Crystal	System	Functional	Remark	Maximum ALD window temperature in a 50–400 °C scan [°C]
thermal Ru ALD on a Ru(0001) substrate with CpRuMe(CO)2 as the precursor and O₂ followed by NH₃ as co-reactants	doses: 10 Pa for 2 s then 100 Pa for 10 s then 100 Pa for 10 s, with 5 s purges	a mean-field microkinetic model on rev-vdW-DF2 (worse than guessing on published processes)	this model missed its lab check; the model has no sink for the precursor's carbon, so any that stays limits growth; no sign that the precursor is stable; rests on which adsorbates are assumed to crowd each other; the precursor may go on decomposing, so the real window may end far lower; the film may be impure	400
thermal ALD of Rh on Rh(111) from Rh(acac)(cod), then H2	doses: 10 Pa for 2 s then 100 Pa for 10 s, with 5 s purges, acac: acetylacetonate, cod: 1,5-cyclooctadiene	a mean-field microkinetic model on rev-vdW-DF2 (worse than guessing on published processes)	this model missed its lab check; the model has no sink for the precursor's carbon, so any that stays limits growth; no sign that the precursor is stable; the precursor may go on decomposing, so the real window may end far lower; the film may be impure	400
Ir(C2H4)2Cp/O₂/CH₃OH thermal ALD process for Ir on Ir(111)	doses: 10 Pa for 2 s then 100 Pa for 10 s then 100 Pa for 10 s, with 5 s purges	a mean-field microkinetic model on optB88-vdW//rev-vdW-DF2 (worse than guessing on published processes)	this model missed its lab check; the model has no sink for the precursor's carbon, so any that stays limits growth; no sign that the precursor is stable	175